The (331) facet of cubic MgTaOsIr (F-43m, cubic) was studied in r²SCAN (remark: may be polar), where its surface energy equals 3.0 J/m^2.

rhombohedral AlCrO3 (R-3, rhombohedral) (ion: O, by: vacancy, directions: 1) was studied in HSE06 (on a learned potential's structures, which DFT didn't relax again where its forces were small, with any size correction from that potential's own relaxations, and in HSE06's lattice) (remark: here with no correction for the supercell's size), where its V_O hopping barrier E_mig for the easiest percolating pathway at the HSE06 level equals 1.67 eV.